{"formula": "a-InZnO (In:Zn = 2:1)", "case": "O vacancy holding one H (charge 0; as H on metal; the missing O was bonded to 2 In and 2 Zn; nearest metals Zn at 1.8 Å, Zn at 2.1 Å, In at 2.5 Å, In at 2.8 Å and In at 3.1 Å)", "xc": "r2SCAN", "remark": "not checked against measurements; a learned potential made the glass; it may ionize in a larger cell; this form is never the stable one in HSE06", "standard deviation of the complete electron paramagnetic resonance line shape from hyperfine coupling to indium, gallium and hydrogen nuclei [mT]": 407.6, "rms EPR linewidth ΔB_rms (whole pattern, In, Ga and H hyperfine structure, top-contributing nucleus left out) [mT]": 16.6, "participation ratio P of the spin distribution (~170-atom cell, whole cell = 1)": 0.046}